Computed values

According to PET-MAD-S 1.6+D3(BJ) (machine-learned potential), HfSnSi2O8 (space group Pmmm) has an energy relative to the Immm ordering of -9.335 meV/atom.
Experimentally, unstrained AlAs (F-43m) has an electron mass of 0.71 m_e (density-of-states, X minimum). At the PBE level, zinc blende aluminium arsenide (space group F4̄3m) (+1% biaxial strain parallel to (001), zero out-of-plane strain) (remark: doubtful: the result may have an error that comes from the set-up or the analysis) shows an effective mass of electrons of 0.35 m_e.
According to MACE-MPA-0 (machine-learned potential), Hf2Ti2NbN5 (space group Cm) (+1% uniaxial strain along [001]) has an energy difference ΔE with respect to the unstrained lattice of 1.113 meV/atom and a stress along the uniaxial loading direction (positive for tension) of 3.293 GPa.
According to PBEsol, Cd1 Ge1 O4 Zn1 (space group Imma) (+1.5% equibiaxial strain in (010)) has an effective mass of electrons of 0.19 m_e.